Al1 C1 V2 (P6₃/mmc), boron trapped by the aluminum vacancy, B next to 6 V and 6 Al, including the vacancy's formation, B taken from B2H6 with release of H2, removed Al referred to the pure element; r²SCAN+rVV10 on rescaled r²SCAN geometries (remark: not checked against measurements); E_sol (no ZPE) 2.23 eV; E_sol incl. r2SCAN ZPE 1.82 eV